| Crystal | Case | Functional | Remark | Result |
|---|---|---|---|---|
| a free-standing (010) film of 6 cation layers cut from non-polar orthorhombic (Pbcn) Hf0.5Zr0.5O2 | indexed on a 4.9 × 5.7 × 5.2 Å cell, Hf and Zr in alternate planes, bare | r²SCAN+rVV10 | not checked against measurements | cation Bader charge averaged over cation layer 1 (layer 1 at the face with the higher vacuum level) 2.60 e; cation Bader charge averaged over cation layer 2 (layer 1 at the face with the higher vacuum level) 2.67 e; cation Bader charge averaged over cation layer 3 (layer 1 at the face with the higher vacuum level) 2.68 e; cation Bader charge averaged over cation layer 4 (layer 1 at the face with the higher vacuum level) 2.68 e; cation Bader charge averaged over cation layer 5 (layer 1 at the face with the higher vacuum level) 2.67 e; cation Bader charge averaged over cation layer 6 (layer 1 at the face with the higher vacuum level) 2.60 e |
| a free-standing (112) film of 8 cation layers cut from tetragonal (P42/nmc) HfO2 | indexed on a 3.6 × 3.6 × 5.2 Å cell, with 3 × (O replaced by NH) on each face per 36 Å² cell | r²SCAN+rVV10 | not checked against measurements | mean cation q_Bader (cation layer 1 from the surface, two-face average) 2.53 e; mean cation q_Bader (cation layer 2 from the surface, two-face average) 2.59 e; mean cation q_Bader (cation layer 3 from the surface, two-face average) 2.65 e; mean cation q_Bader (cation layer 4 from the surface, two-face average) 2.67 e |
| free-standing ZrO2 slab (parent phase: monoclinic P21/c, orientation: (100), cation layers: 6) | after adsorption of 3 H2O per 28 Å² on each of the two surfaces | r²SCAN+rVV10 | not checked against measurements | mean cation q_Bader (cation layer 1 from the surface, two-face average) 2.68 e; mean cation q_Bader (cation layer 2 from the surface, two-face average) 2.68 e; mean cation q_Bader (cation layer 3 from the surface, two-face average) 2.67 e |